Calculations on a Co interstitial defect in greenockite (CdS) with r²SCAN+rVV10 with HSE06 band edges (remark: a lower state may be missing; such peaks were too low in GaN) yield an E_em (radiative e⁻ capture, initial charge +2) of 0.94 eV. Calculations on the reaction Ru(C2H5)Cl3* → Ru(C2H4)Cl3* + H* on Al-terminated RuAl(100) with harmonic transition-state theory on r²SCAN+rVV10//rev-vdW-DF2 (remark: the same calculation in rev-vdW-DF2 missed its lab check on barriers) yield a log10 of the forward rate constant in s⁻¹ at 200 °C of -2.7, a log10 of the forward rate constant in s⁻¹ at 300 °C of 0.0 and a log10 of the forward rate constant in s⁻¹ at 400 °C of 1.9.